Compound  Space group  System  Theory  Remark  Result
BaCuCoF6  C2  (100) face, film thickness 11.2 Å  GGA-PBEsol  -  largest spin moment on one atom 2.714 μB
Hf2MnIr  P4/mmm  (110) surface, 11.2 Å film  r²SCAN  -  net magnetic moment 0.35 μB per atom
In2Al2PSb3  Cm  -  GGA-PBEsol  -  formation energy -0.13 eV per atom
Zr7TiN8  P4/mmm  Nb substituting for Zr (site 2 of 3), 1 in 14  r²SCAN  -  density of states within about 0.4 eV of the Fermi level 0.338 states/eV per atom
HfTi5In6  Immm  neutral In vacancy (next to 2 Hf, 4 In and 6 Ti), 36-atom cell, from the pure elements  HSE  doubtful: it includes the strain energy of another functional's geometry  formation energy 2.56 eV
CsNaPH  P3m1  -  HSE  -  formation energy -0.37 eV per atom
CrHg5O6  C2/c  -  r²SCAN  -  formation energy -0.83 eV per atom
ordered CaNbSn0.5Ge0.5  Cmcm  -  HISS  -  calculated band gap 0.00 eV
Zr4Rh3Co  Pm  -  r²SCAN  -  volume 17.6 Å³ per atom
ScRh3C  Pm-3m  point defect Ti_Sc, substituted fraction x = 1/8  vdW-DF2  -  calculated gap between filled and empty levels 0.000 eV
Rb2SrSn2Se4  C2/m  -  HSE  -  volume 33.8 Å³ per atom
Zr3Se4Te2  -  sheet  r²SCAN  -  lattice constant a 3.887 Å; lattice constant b 20.14 Å; height between the outermost atoms 3.751 Å
VNi5  Cmmm  neutral point defect v_V, in the nickel-rich limit, using a cell of 36 atoms  r²SCAN  -  formation energy 1.99 eV
Pb5Sn2S7  P-1  (001) face, film thickness 9.2 Å  SOGGA  doubtful: it includes the strain energy of another functional's geometry  surface energy 0.31 J/m²
CsRu2As2  I4/mmm  (101) face, film thickness 11.6 Å  HSE  -  density of states within about 0.2 eV of the Fermi level 0.453 states/eV per atom
stannite Cu2CdSnSe4  I-42m  Ni substituting for Sn, 1 in 4  r²SCAN  -  calculated gap between filled and empty levels 0.000 eV